First-principles data

At the DFT-r2SCAN level, the (Ge_Al–V_Al) defect complex in α-aluminum(III) oxide (q = -2) shows a Bader charge on a single Al atom at 1.1 Å from the defect centre of 2.52 e, an O Bader charge (mean of 3 atoms, 1.7 Å from defect centre) of -1.68 e, an O Bader charge (mean of 3 atoms, 2.6 Å from defect centre) of -1.68 e, an O Bader charge (mean of 3 atoms, 2.7 Å from defect centre) of -1.53 e, an O Bader charge (mean of 3 atoms, 4.6 Å from defect centre) of -1.56 e and an O Bader charge (mean of 3 atoms, 4.7 Å from defect centre) of -1.65 e.